With r²SCAN, we obtain for Cr hopping between interstitial positions in TiC (titanium carbide) [#225] (remark: not checked against measurements) a migration barrier (in all three dimensions) of 0.88 eV and a solution energy at the highest saddle (against bulk Cr) of 7.59 eV.

With r²SCAN, we obtain for vacancy-assisted vanadium migration in RuSi (ruthenium silicide) [#221] (occupying the Ru lattice site, associated with a missing Ru atom) (remark: not checked against measurements; an upper bound; activation energies built on it missed their lab check) a migration barrier (in all three dimensions) of 3.54 eV and a top of the highest hop in which the guest moves (above the lowest guest-vacancy pair) of 2.63 eV.